grain-boundary diffusion of Zn along the Σ11 (113)[1-10] symmetric tilt boundary of fcc Rh was studied in r²SCAN (remark: this method missed its lab check), where its energy change on segregation from the lowest-energy site in bulk Rh (negative if energetically favourable) equals -0.13 eV.